r²SCAN gives Ta4V2Ge3C3 (space group C2/c, No. 15) a 5d-projected electron count per Ta site in the occupied bands of 4.0, a mean energy of the filled tantalum 5d states measured from the Fermi level of -3.82 eV, a 3d-projected electron count per V site in the occupied bands of 3.9, a mean energy of the filled vanadium 3d states measured from the Fermi level of -2.62 eV, a 4s-projected electron count per Ge site in the occupied bands of 1.4 and a mean energy of the filled germanium 4s states measured from the Fermi level of -9.29 eV.